Computed values

Mg3Cd3S4Te2 (P3m1), point defect Sb_Te (next to 3 Cd and 1 Mg), 1 out of 8 by r2SCAN+D3(BJ) -> substitution energy 1.5 eV
hexagonal WSi2 (P6222), Pd substituting for Si, 1 in 18 by r²SCAN -> substitution energy 0.3 eV
Zr3Zn3N (Fd-3m), point defect Al_Zn (12-fold site), 1 out of 12 by HSE06 -> substitution energy -0.5 eV
SrPtPd2As (C2/m), La substituting for Sr, 1 in 6 by HSE06 (remark: doubtful: it includes the strain energy of another functional's geometry) -> substitution energy -1.2 eV
HfCoPdIn (F-43m), point defect Ni_Pd, 1 out of 8 by TM (remark: doubtful: it includes the strain energy of another functional's geometry) -> substitution energy 0.4 eV
HfNi3Zn2 (P-3m1), point defect Cu_Zn (next to 3 Hf, 8 Ni and 3 Zn), 1 out of 12 by HSE06 -> substitution energy 0.5 eV
Cs3IrO4 (I4/mmm), Rh substituting for Ir, 1 in 4 by HSE06 (remark: doubtful: it includes the strain energy of another functional's geometry) -> substitution energy 1.4 eV
La2H2Cl3I (P3m1), point defect F_Cl (site 2 of 3), 1 out of 12 by r2SCAN+D3(BJ) -> substitution energy -1.6 eV
4Hb-TaSe2 (P63/mmc), N substituting for Se (site 1 of 2), 1 in 24 by LDA (remark: doubtful: it includes the strain energy of another functional's geometry) -> substitution energy -0.7 eV
ordered Ga0.375Al0.625As0.75Sb0.25 (Cm), point defect Si_Sb (next to 3 Al and 1 Ga), 1 out of 6 by HSE06 (remark: doubtful: it includes the strain energy of another functional's geometry) -> substitution energy 1.0 eV
Ti3Sn (Pm-3m), point defect Sc_Ti, 1 out of 24 by BEEF-vdW (remark: doubtful: it includes the strain energy of another functional's geometry) -> substitution energy 0.0 eV
HfNbZn2 (P4/mmm), Ta substituting for Hf, 1 in 8 by MS-PBEl (remark: doubtful: it includes the strain energy of another functional's geometry) -> substitution energy 0.4 eV
Sr3BSbO3 (P63/mmc), point defect Bi_Sb, 1 out of 6 by SevenNet-0+D3(BJ) (machine-learned potential) -> substitution energy 0.4 eV
ordered In0.5Al1.5BAs3 (P1), point defect Pb_Al (site 2 of 3), 1 out of 6 by vdW-DF3-opt1 (remark: doubtful: it includes the strain energy of another functional's geometry) -> substitution energy 2.2 eV
MoSn2 (I4/mcm), point defect Cd_Sn, 1 out of 16 by HSE06 -> substitution energy 1.0 eV
Cd2Zn4S3Se3 (Pm), point defect Au_Zn (site 1 of 4), 1 out of 8 by SevenNet-l3i5+D3(BJ) (machine-learned potential) -> substitution energy 2.1 eV
ordered Hg0.2Zn0.8Te (I-4m2), point defect S_Te (site 1 of 3), 1 out of 25 by HSE06 -> substitution energy -0.3 eV
ordered Sn0.4Si0.1Ge0.5 (Cm), point defect Bi_Sn (site 2 of 4), 1 out of 12 by SOGGA (remark: doubtful: it includes the strain energy of another functional's geometry) -> substitution energy 0.9 eV
TiMo3Se7Te (P1), S substituting for Se (site 3 of 7), 1 in 14 by vdW-DF-cx (remark: doubtful: it includes the strain energy of another functional's geometry) -> substitution energy -0.7 eV
Y4PtSe2S (P2/m), point defect Hf_Y (next to 2 Pt, 1 S and 3 Se), 1 out of 16 by HSE06 -> substitution energy 1.4 eV
Cu2HfAs2 (P-3m1), point defect S_As, 1 out of 18 by HSE06 -> substitution energy -0.1 eV
Nb4GaC2P (P-6m2), Sn substituting for Ga, 1 in 4 by OFR2 (remark: doubtful: it includes the strain energy of another functional's geometry) -> substitution energy 0.4 eV
MgAg2SnSe4 (I-4), point defect Pb_Ag (site 2 of 2), 1 out of 8 by optB86b-vdW (remark: doubtful: it includes the strain energy of another functional's geometry) -> substitution energy 0.2 eV
Zr2V3Ir (R-3m), point defect Mo_V, 1 out of 12 by PET-OMat-S (machine-learned potential) -> substitution energy 0.1 eV